r2SCAN run on 4H-silicon carbide, B-Si pair (B_C–Si_C), 4H phase, q = +1, C lattice site with 4 C–Si distances of 1.89 Å (remark: such values missed their lab check) finished: initial-state C 1s binding-energy shift from the perfect crystal (one atom 2.7 Å from the defect's centre) = 0.18 eV, initial-state C 1s binding-energy shift from the perfect crystal (one atom 2.8 Å from the defect's centre) = 0.23 eV, initial-state C 1s binding-energy shift from the perfect crystal (mean over 2 atoms 2.9 Å from the defect's centre) = 0.58 eV, initial-state C 1s binding-energy shift from the perfect crystal (mean over 2 atoms 3.5 Å from the defect's centre) = 0.29 eV, initial-state C 1s binding-energy shift from the perfect crystal (mean over 2 atoms 4.0 Å from the defect's centre) = 0.23 eV, initial-state C 1s binding-energy shift from the perfect crystal (one atom 4.2 Å from the defect's centre) = 0.46 eV